crystal & space group & system & functional & remark & result \\
\hline
beta-Si3N4 & - & Si-on-N antisite defect (Si(N)), 3-fold Si-coordinated N site, mean distance 1.73 Å, total magnetic moment 0 μB for q = +1 and 1 μB for q = 0 & DD-r²SCAN & one charge is never the lowest (negative U); such barriers missed their lab check, and real ones can be far lower & classical capture barrier from the configuration-coordinate curves (electron capture at charge +1) 1.20 eV; Marcus capture barrier (electron capture at charge +1) 0.33 eV \\
wurtzite AlN & P63mc & substitutional Ru impurity at the Al site (Ru(Al)), total spin moment of 2 μB in the -1 charge state and 3 μB in the -2 charge state & DD-r²SCAN & the spin is unsure; a lower electronic state was found; the carrier changes its orbital on the way; such barriers missed their lab check, and real ones can be far lower & classical capture barrier from the configuration-coordinate curves (electron capture at charge -1) 0.25 eV; Marcus capture barrier (electron capture at charge -1) 0.20 eV \\
monoclinic HfO2 & P21/c & interstitial N (N(i)), total spin moment of 0 μB in the +3 charge state and 1 μB in the +2 charge state & HISS & the host also self-traps holes; such barriers missed their lab check, and real ones can be far lower & classical capture barrier from the configuration-coordinate curves (hole capture at charge +2) 0.01 eV; Marcus capture barrier (hole capture at charge +2) 0.01 eV \\
wurtzite GaN & P63mc & Zn on Ga's site, net spin 1 μB at charge 0 and 0 μB at charge -1 & DD-r²SCAN & such barriers missed their lab check, and real ones can be far lower & classical capture barrier from the configuration-coordinate curves (electron capture at charge 0) 1.56 eV \\
monoclinic InGaZnO4 & P2/m & oxygen divacancy (V(O)–V(O)), ordered-cation model, O site with local environment In×3, Zn×1, mean 2.12 Å, and O site with local environment In×3, Zn×1, mean 2.12 Å, N↑ − N↓ equivalent to 1 μB at q = +1 and 0 μB at q = 0, q = 0 not in its lowest-energy configuration but a metastable one & HSE06 & one charge is never the lowest (negative U); such barriers missed their lab check, and real ones can be far lower & classical capture barrier from the configuration-coordinate curves (electron capture at charge +1) 0.26 eV; classical capture barrier from the configuration-coordinate curves (hole capture at charge 0) 1.18 eV \\
sapphire (Al2O3) & - & interstitial Co (Co(i)), total spin moment of 3 μB in the +2 charge state and 2 μB in the +1 charge state & DD-r²SCAN & such barriers missed their lab check, and real ones can be far lower & classical capture barrier from the configuration-coordinate curves (hole capture at charge +1) 2.43 eV; Marcus capture barrier (hole capture at charge +1) 2.40 eV \\
4H-SiC & P63mc & substitutional Be impurity at the Si site (Be(Si)), at the h site of Si, total magnetic moment 1 μ_B for q = -1 and 0 μ_B for q = -2 & HSE06 & the carrier changes its orbital on the way; from an extrapolated curve; such barriers missed their lab check, and real ones can be far lower & classical capture barrier from the configuration-coordinate curves (hole capture at charge -2) 0.26 eV \\
β-Ga2O3 & C2/m & As on O's site, on the O site with 4 Ga neighbours at a mean 2.01 Å, net spin 0 μB at charge +3 and 1 μB at charge +2, in a metastable form at charge +2 & DD-r²SCAN & it has rearranged away from the named sites; one charge is never the lowest (negative U); the carrier changes its orbital on the way; the host also self-traps holes; such barriers missed their lab check, and real ones can be far lower & classical capture barrier from the configuration-coordinate curves (hole capture at charge +2) 0.93 eV \\
alpha-quartz SiO2 & P3221 & substitutional S impurity at the O site adjacent to an O vacancy (S(O)–V(O)), spin-polarized, total moment 1 μB at charge state -1 and 0 μB at charge state -2, not the lowest-energy structure but a metastable one at charge state -1 & r2SCAN & the same atoms are lower as another defect; it has rearranged away from the named sites; one vibration describes it poorly; such barriers missed their lab check, and real ones can be far lower & classical capture barrier from the configuration-coordinate curves (electron capture at charge -1) 0.75 eV \\
A-type La2O3 & - & substitutional Zr impurity at the La site (Zr(La)), total spin moment of 1 μB in the 0 charge state and 0 μB in the -1 charge state & HSE06 & such barriers missed their lab check, and real ones can be far lower & classical capture barrier from the configuration-coordinate curves (electron capture at charge 0) 0.02 eV; Marcus capture barrier (electron capture at charge 0) 0.03 eV \\
c-Si & - & Se-vacancy complex (Se(Si)–V(Si)), total spin moment of 2 μB in the 0 charge state and 1 μB in the -1 charge state & HSE06 & the spin is unsure; from an extrapolated curve; such barriers missed their lab check, and real ones can be far lower & classical capture barrier from the configuration-coordinate curves (hole capture at charge -1) 1.67 eV \\
monoclinic HfZrO4 & Pc & substitutional Co impurity at the Hf site (Co(Hf)), total spin moment of 5 μB in the 0 charge state and 4 μB in the -1 charge state & r2SCAN & the same atoms are lower as another defect; the spin is unsure; the host also self-traps holes; such barriers missed their lab check, and real ones can be far lower & classical capture barrier from the configuration-coordinate curves (hole capture at charge -1) 0.00 eV; Marcus capture barrier (hole capture at charge -1) 0.00 eV \\
wurtzite ZnO & P63mc & O vacancy (V(O)), total spin moment of 0 μB in the +2 charge state and 1 μB in the +1 charge state & HISS & one charge is never the lowest (negative U); such barriers missed their lab check, and real ones can be far lower & classical capture barrier from the configuration-coordinate curves (hole capture at charge +1) 0.31 eV \\
ZB GaAs & - & As vacancy (V(As)), total spin moment of 1 μB in the 0 charge state and 0 μB in the -1 charge state & HISS & one charge is never the lowest (negative U); one vibration describes it poorly; such barriers missed their lab check, and real ones can be far lower & classical capture barrier from the configuration-coordinate curves (electron capture at charge 0) 0.00 eV; Marcus capture barrier (electron capture at charge 0) 0.00 eV; Marcus capture barrier (hole capture at charge -1) 0.03 eV \\
zinc-blende SiGe & - & substitutional Pd impurity at the Si site (Pd(Si)), ordered compound, not a random alloy, M_tot(q = 0) = 0 μB, M_tot(q = -1) = 1 μB & DD-r²SCAN & the same atoms are lower as another defect; the spin is unsure; the carrier changes its orbital on the way; from an extrapolated curve; such barriers missed their lab check, and real ones can be far lower & classical capture barrier from the configuration-coordinate curves (electron capture at charge 0) 0.28 eV \\
bixbyite In2O3 & Ia-3 & Be on In's site, on the In site with 6 O neighbours at a mean 2.19 Å, net spin 1 μB at charge 0 and 0 μB at charge -1 & DD-r²SCAN & the same atoms are lower as another defect; such barriers missed their lab check, and real ones can be far lower & classical capture barrier from the configuration-coordinate curves (electron capture at charge 0) 0.07 eV; Marcus capture barrier (electron capture at charge 0) 0.09 eV \\